When TaCl3 adsorbed on N-terminated ε-TaN(10-11) is calculated with r²SCAN+rVV10//rev-vdW-DF2 (remark: the same calculation in rev-vdW-DF2 missed its lab check on binding energies), the G_ads (harmonic), 10 Pa, 200 °C is -4.50 eV, the G_ads (harmonic), 10 Pa, 300 °C is -4.23 eV and the G_ads (harmonic), 10 Pa, 400 °C is -3.96 eV.

When an O atom (bonded to 3 In and 1 Zn; 3.48 Å from the defect) at interstitial H (charge -1; as a hydroxyl; nearest metals Zn at 2.3 Å, Ga at 2.3 Å, In at 2.6 Å, Ga at 2.7 Å and Ga at 3.2 Å) in amorphous InGaZnO4 is calculated with r2SCAN (remark: such values missed their lab check; a learned potential made the glass; it may ionize in a larger cell; metals trap two of the electrons, and in HSE06 such forms are almost never as stable as charge +1; includes a lasting rearrangement of the glass; the sign means little, as η is near 1), the ¹⁷O quadrupole coupling constant (C_Q) is -2.66 MHz and the asymmetry η_Q of the quadrupole coupling tensor is 0.95.

When the gas-phase dissociation P(OEt)3 → P(OEt)2 + OEt is calculated with B2GP-PLYP-D3(BJ)//ωB97X-D3(BJ) (remark: not checked against measurements; a structure keeps a stray imaginary mode), the bond strength (BDE, 0 K) is 3.90 eV.

When the reaction InCl3(THF)2* + 3 H* (on O) → In vacancy holding 3 H + InCl3(THF)2(g) at a top In atom (originally bonded to 5 O) on bare bixbyite In2O3(111) (1.78 nm² cell) is calculated with r²SCAN+rVV10 (remark: not checked against measurements; a state may be metastable), the desorption energy (E_des) of the etch product is 2.64 eV.

When Mo/Cu(111) (single Mo adatom, 0.25 ML S) is calculated with r²SCAN+rVV10 (remark: the added element's arrangement is assumed), the closest S separation at the energetically most favourable adsorption site is 2.26 angstrom, the h_ad at the global-minimum site (zero at the clean surface's outermost atom) is 0.22 angstrom, the Bader charge at the lowest-energy site is 1.27 e and the adatom spin moment magnitude (Hirshfeld) at the preferred adsorption site is 0.00 μ_B.

When the gas-phase dissociative ionization e⁻ + MoCpH(CO)3 → MoH(CO)3⁺ + Cp + 2 e⁻ is calculated with r²SCAN-D4//ωB97X-D3(BJ) (remark: not checked against measurements), the 0 K thermochemical threshold energy is 12.14 eV.

When the reaction O-H* + Mo(NMe2)4 → O-Mo(NMe2)3* + HNMe2 (Mo(NMe2)4 = tetrakis(dimethylamido)molybdenum) at a full inhibitor layer of (dimethylamino)trimethylsilane (bound by SiMe3(NMe2) + H* → SiC3H9* + C2H7N; 2.8 per nm²), less one molecule per cell, on amorphous SiO2 with 4.1×10¹⁴ OH/cm² (1.45 nm² supercell) is calculated with optB88-vdW//r²SCAN+rVV10 (remark: not checked against measurements; from a constrained structure, not a true saddle; its electronic state is in doubt; one patch of a glass that a learned potential made; the slab has a lower form), the energy of the transition state with respect to the separated reactants is 0.02 eV and the reaction barrier from the adsorbed state is 0.98 eV.

When gaseous PCl2(OtBu) (name: (tert-butoxy)dichlorophosphine) is calculated with binary-encounter-Bethe (BEB) theory on Hartree-Fock orbitals with an ωB97M-V threshold (remark: not checked against measurements), the electron-impact total ionization cross section (TICS) at 10 eV is 0.0428 Å², the electron-impact total ionization cross section (TICS) at 12 eV is 0.373 Å², the electron-impact total ionization cross section (TICS) at 15 eV is 1.87 Å², the electron-impact total ionization cross section (TICS) at 20 eV is 6.24 Å², the electron-impact total ionization cross section (TICS) at 30 eV is 12.9 Å² and the electron-impact total ionization cross section (TICS) at 50 eV is 18.8 Å².

We ran DLPNO-CCSD(T)/CBS//B3LYP-D4 plus ωB97M-V/SMD solvation with no outer waters and a literature proton hydration energy on the deprotonation of [NbOF2(OH)(H2O)2] to [NbOF2(OH)2(H2O)]⁻ and H⁺ in aqueous solution (remark: the same calculation in ωB97M-V/SMD missed its lab check; the method's mean absolute error on like measurements is 4.4 log units) and found that its pKa (25 °C) is 5.6.

When solid Zn(C9H16NO2)2 (C9H16NO2 has SMILES COCCCN=C(C)C=C(C)[O-]) (molecular crystal, space group P2/c, 2 formula units per primitive cell) is calculated with rev-vdW-DF2 (remark: this method missed its lab check on differences between like compounds; probably too high, as the crystal has no thermal expansion or disorder; a very soft mode may overstate the entropy and pressure), the entropy change on sublimation at 298 K and 1 bar is 324 J/(mol K).

We ran ωB97X-D3(BJ) on the gas-phase insertion of Rh(acac) into NH3 to form RhH(acac)(NH2) (acac: acetylacetonate) (remark: a ground state's spin is unsure) and found that its molar activation entropy from infinitely separated reactants along the singlet reaction path at 1 bar and 298 K is -160.6 J/(mol K) and its ΔE_ZPE (singlet TS minus separated reactants) is -0.9 kJ mol⁻¹.

When Gd,Nb-codoped polar orthorhombic ZrO2 (Pca2₁) with 12.5% Gd and 12.5% Nb on the cation sites (zero stress, single Zr24Gd4Nb4O64 SQS, single domain, axis 1 ∥ long axis, axis 3 ∥ P (fluorite reference)) is calculated with LDA (remark: not checked against measurements; uncertain, as one strain is very soft), the piezoelectric strain constant d33 is -5.1 pm/V, the piezoelectric strain constant d31 is -1.6 pm/V, the piezoelectric strain constant d32 is -2.8 pm/V, the piezoelectric strain constant d15 is -2.6 pm/V and the piezoelectric strain constant d24 is 11.4 pm/V.

We ran ωB97M-V//PBE0-D3(BJ) on the gas-phase reaction TiCl3(OCH2CF3) → TiCl3 + OCH2CF3 (remark: not checked against measurements; unsure, as CCSD(T) disagrees) and found that its bond dissociation enthalpy, ΔH_298 is 363.5 kJ mol⁻¹, its ΔG (298 K, 1 bar) is 312 kJ mol⁻¹, its ΔG (500 K, 1 bar) is 275 kJ mol⁻¹ and its ΔG (700 K, 1 bar) is 238 kJ mol⁻¹.

When tricarbonyl(1,3-cyclohexadiene)ruthenium adsorbed on amorphous TiO2 with 4.1×10¹⁴ OH/cm² (1.46 nm² supercell) is calculated with r²SCAN+rVV10 (remark: not checked against measurements; one patch of a glass that a learned potential made), the molecular adsorption energy (negative if bound) is -0.93 eV.

When a Ta-for-Hf substitution (Ta_{Hf}) in o-HfO2 [Pca2_1] (total magnetic moment 0 μB for q = -3 and 1 μB for q = -4) is calculated with DD-r²SCAN + one-dimensional multiphonon theory with HSE06 coupling (remark: the repulsion is overstated; such values missed their lab check badly, and real capture can be far faster), the direct multiphonon electron capture cross-section at 300 K, charge state -3 is 2.7e-19 cm².

We ran transition-state theory on r²SCAN+rVV10 (no better than guessing on published processes) on the initial uptake of tricarbonyl(trimethylenemethane)ruthenium after the inhibitor bis(dimethylamino)dimethylsilane (100 Pa; a layer with a one-molecule gap in each cell wherever it stays) on clean Ru(0001) vs. AlN(0001) with 75% of the surface Al atoms terminated by NH2 and 25% by NH3 (precursor gas at 10 Pa) (remark: this method missed its lab check on sticking probabilities; first steps on ideal surfaces, not a film's selectivity; this approach missed its lab check on selectivity; uptake on AlN may be too low; uptake on Ru(0001) may be too high) and found that its log10 of the ratio of the uptake rate on Ru(0001) to that on AlN at 150 °C is 19.8, its log10 of the ratio of the uptake rate on Ru(0001) to that on AlN at 250 °C is 16.8 and its log10 of the ratio of the uptake rate on Ru(0001) to that on AlN at 350 °C is 14.6.

We ran HSE06 ΔSCF on r²SCAN geometries on a metal with a share of the trapped electrons at an O vacancy holding one H (charge -1; with two electrons trapped on metals) in non-crystalline In–Ga–Zn oxide with [In]:[Ga]:[Zn] = 2:1:2 (remark: not checked against measurements; a learned potential made the glass; some sites may ionize in a larger cell; some sites aren't minima in HSE06; some sites include a lasting rearrangement of the glass; most sites are probably less stable than at charge +1) and found that its In 3d ΔBE spread (1σ over the 10 selected sites that are In) is 0.28 eV.

When Zn occupying a single Ru vacancy in CsCl-type RuSi, 0.2 Å below the mixed Ru–Si termination of the (110) surface is calculated with r²SCAN+rVV10 on rescaled rev-vdW-DF2 geometries (remark: the same calculation in rev-vdW-DF2 missed its lab check on pure metals), the substitution energy of Zn for Ru relative to bulk Zn and bulk Ru is 1.31 eV and the segregation energy relative to the equivalent site 4.2 Å below the surface (negative if this site is favored) is -1.79 eV.

We ran ωB97M-V//ωB97X-D3(BJ) on gaseous WO2F (name: fluorodioxotungsten) and found that its W 5d AO contribution to the ionized MO (vertical ionization) is 54 %, its W 6s AO contribution to the ionized MO (vertical ionization) is 30 %, its O 2p AO contribution to the ionized MO (vertical ionization) is 10 %, its proportion of the orbital losing an electron on vertical ionization that is not described by the free atoms' occupied shells is 4 % and its hole-orbital RMS radius (vertical ionisation) is 1.4 angstrom.

When the reaction Mo((CH3)3CN)2(N(CH3)2)2(g) + NH3(g) → Mo(s) + 5 CH3NCH2(g) + 2 CH4(g) is calculated with r²SCAN+rVV10//rev-vdW-DF2 (remark: this method missed its lab check, putting depositions too far uphill), the reaction energy from total electronic energies is 5.45 eV, the free energy change of the reaction at 200 °C, 1 bar of each gas is 1.18 eV, the free energy change of the reaction at 300 °C, 1 bar of each gas is 0.40 eV and the free energy change of the reaction at 400 °C, 1 bar of each gas is -0.38 eV.

We ran CCSD(T)//ωB97X-D3(BJ) on the gas-phase dissociative electron attachment e⁻ + Br2 → Br⁻ + Br (parent molecule: bromine) (remark: not checked against measurements) and found that its 0 K thermochemical threshold energy is -1.42 eV.

We ran PBE0-D3(BJ)/SMD//B3LYP-D4 on the aqueous cleavage of the Si-O bond of Si(OH)3-OPO(OH)2 (a cluster model of phosphosilicate glass) by water (helped by H3PO4) (3 further explicit waters, etchant at 1 mol/L, associative path) (remark: this method missed its lab check) and found that its Gibbs energy change ΔG for forming the prereaction complex from the separated reactants at 25 °C is -25.2 kJ mol⁻¹, its ΔG‡(TS1) vs. separated reactants (Si–O formation, 25 °C) is 28.7 kJ mol⁻¹, its relative Gibbs energy of intermediate 1 (adduct, 25 °C, separated reactants = 0) is 14.5 kJ mol⁻¹, its G(INT2, adduct) − G(separated reactants) at 25 °C is 21.5 kJ mol⁻¹, its relative Gibbs energy of TS3 (Si-O scission, 25 °C, separated reactants = 0) is 25.6 kJ mol⁻¹ and its relative free energy of the product complex (PC) at 25 °C, with the sum of the isolated reactants set to zero is -12.2 kJ mol⁻¹.

When the ligand transfer F* + GaCl3 → Cl* + GaFCl2, which hands Cl to a top Zn atom (originally bonded to 4 F and 1 O) on fluorinated wurtzite ZnO(10-10), with 11.9 F per nm² (1.34 nm² cell) is calculated with r²SCAN+rVV10 (remark: not checked against measurements; a surface atom is also pulled from its site; the surface is metastable, as it has a lower form), the reaction energy to the adsorbed products, referenced to the separated reactants, excluding desorption is -1.52 eV.

When a F interstitial defect (F_{i}) in cubic ordered InAs0.25P0.75 [P-43m] (alloy with an ordered atomic arrangement) is calculated with HSE06 (remark: a lower state may be missing; a further charge may be stable; this method missed its lab check), the highest thermodynamically stable charge state is 1 e and the q_min (lowest stable charge state) is -1 e.

We ran r²SCAN+rVV10 on the etch step (*N)3Si(NH2) + H2O(g) → (*N)3Si(OH) + NH3(g) (H2O replacing NH2) on a-Si3N4 surface at coverages of 4.3 nm⁻² for NH2 and 4.3 nm⁻² for NH (Si site with initial Si-N bond lengths of 1.72, 1.75, 1.77 and 1.77 Å, cleavage of the 1.72 Å bond, 1.16 nm² surface cell) (remark: one patch of a glass that a learned potential made; one site of one small amorphous model; the surface is metastable, as it has a lower form) and found that its E_HOMO (slab, before reaction, vs. vacuum) is -4.52 eV and its slab LUMO energy vs. vacuum before the reaction step is -0.78 eV.

We ran G0W0 from r²SCAN + r²SCAN relaxation energies on a Mo-for-Al substitution (Mo_{Al}) in monoclinic ordered Sc0.125Al0.875N [Cm] (ordered compound, not a random alloy, Wyckoff site 2a, 4 × N at d_avg = 1.91 Å) (remark: less sure for a partly filled d or f shell; an unsure finite-size correction; the host's gap may be too narrow; not converged with the cell's size; not checked against measurements) and found that its (+3/+2) CTL above the VBM is 1.37 eV.

When the reaction O-H* + hexyne → O-(hexyne·H)* (hexyne = 3-hexyne) on hydroxylated monoclinic ZrO2(-111), with 4.5 bridging OH per nm² (1.33 nm² cell) is calculated with r²SCAN+rVV10, the lower bound on the imaginary frequency of the transition state is 255 1/cm and the ΔZPE‡ relative to the separated reactants is 0.00 eV.

We ran transition-state theory on rev-vdW-DF2//r²SCAN+rVV10 on the reaction MoCl5 → MoCl4* + Cl* at a full inhibitor layer of methanesulfonic acid (bound by MeSO3H + OH* → CH3SO3* + H2O; 3.6 per nm²), less one molecule per cell, on amorphous Al2O3 with 7.2×10¹⁴ OH/cm² (lateral cell area 1.11 nm², under 10 Pa of gas) (remark: not checked against measurements; an unconfirmed saddle; one patch of a glass that a learned potential made; the product can fall back, so it assumes a further step that takes 1 s; the slab has a lower form; with estimated vibrations) and found that its log10 of the net rate per site in s⁻¹ at 250 °C, ignoring competing reactions is -3.1, its log10 of the net rate per site in s⁻¹ at 400 °C, ignoring competing reactions is -5.5 and its log10 of the net rate per site in s⁻¹ at 550 °C, ignoring competing reactions is -7.0.

We ran PBEsol on r²SCAN geometries on an additional copper atom in the amorphous TeO2 matrix (in charge state 0, mean value across supercells) (remark: not checked against measurements; a learned potential made the glass; charge or spin leaves the guest in some cells) and found that its diffusion barrier for 10 Å of travel starting at the global-minimum site is 1.15 eV.

When orthorhombic La5Ni6In11 [Cmmm] (crystal structure from r2SCAN, cell edges c, a, b in order of increasing length) is calculated with r2SCAN, the Sharvin conductance per unit area through the (001) plane is 0.255 ×10¹⁵ S/m², the Sharvin conductance per unit area through the (100) plane is 0.112 ×10¹⁵ S/m², the Sharvin conductance per unit area through the (010) plane is 0.113 ×10¹⁵ S/m², the Sharvin conductance per unit area through the (110) plane is 0.114 ×10¹⁵ S/m², the Sharvin conductance per unit area through the (101) plane is 0.249 ×10¹⁵ S/m² and the Sharvin conductance per unit area through the (011) plane is 0.249 ×10¹⁵ S/m².

We ran ωB97M-V/C-PCM//B3LYP-D4 with no outer waters and a literature proton hydration energy on the aqueous half-reaction [CoCl(H2O)5]²⁺ + e⁻ ⇌ [CoCl(H2O)5]⁺ (remark: the same calculation in ωB97M-V/SMD missed its lab check) and found that its standard-state reduction potential referenced to SHE is 2.90 V.

We ran rev-vdW-DF2//r²SCAN+rVV10 on the reaction RuCp2 → Ru(C5H5)* + C5H5* (dissociative adsorption) on TiN(100) surface, no adsorbates or surface termination groups (1.16 nm² surface cell) (remark: r2SCAN+rVV10 missed its lab check on barriers; a barrierless path may exist; a higher saddle may lie on the way; its electronic state is in doubt; the saddle covers only a later part of the step) and found that its energy barrier measured from the adsorbed state is 0.96 eV and its E_a,overall (largest energy increase from any state to a later one) is 0.96 eV.